DFT results

crystal, symmetry, system, method, remark, result
CsSr₂O₆I, "R3̄, #148", -, SevenNet-l3i5+D3(BJ) (machine-learned potential), -, wavenumber of the lowest-lying optical phonon at the Brillouin zone centre (negative if imaginary) 54.81 cm⁻¹
Nb₃W₂, "Fmmm, #69", -, PET-OMAD-S (machine-learned potential), -, cell volume per atom 16.7 Å³ per atom
In₄GaP₃As₂, "R3m, #160", -, HSE06 hybrid DFT, -, calculated band gap E_g 0.71 eV
Zr₄S₂Se₅Te, "P3m1, #156", on the lattice of Sn4S2Se5Te, r²SCAN+rVV10, without LO-TO splitting, highest optical phonon frequency at Γ 305 cm⁻¹